Calculated properties

1. CaIrP, (100) film, about 8 Å thick (on the ordered crystal's own axes), with Ba for the outermost Ca: HSE06 hybrid DFT (remark: doubtful) WF 2.89 eV
2. RuI3, nanosheet: r2SCAN meta-GGA (remark: doubtful) WF 5.30 eV
3. U2RhC2 in #139, (001) surface plane, 6.2 Å film: mBEEF (remark: doubtful) WF 3.19 eV
4. CoCu2 in #10, (001) surface plane, 12.3 Å film: HSE06 hybrid DFT WF 4.83 eV
5. Ba2ZnAl2 in #71, (010) surface plane, 13.7 Å film: DFT-LDA WF 3.31 eV
6. Co2PdNi2 in #139, (110) surface plane, 5.4 Å film: HSE06 hybrid DFT (remark: doubtful: the cells may be in different spin or electronic states, so their differences needn't come from the stated change) WF 4.33 eV
7. NiCu8 in #139, (001) surface plane, 5.3 Å film: HSE06 hybrid DFT WF 4.46 eV
8. Zr4N5 in C2/m, (001) surface, 6.8 Å film: GGA-PBEsol WF 3.82 eV
9. NpAs in #225, (001) surface plane, 14.3 Å film: GGA-PBEsol WF 3.76 eV
10. HoSI in #59, nanosheet, 1 layer: rVV10 WF 6.26 eV
11. TaNi2Al in #225, (110) surface plane, 6.3 Å film: r²SCAN+rVV10 WF 4.54 eV
12. Ti5Zn2Al in #139, (100) surface plane, 4.0 Å film: GGA-PBEsol WF 3.86 eV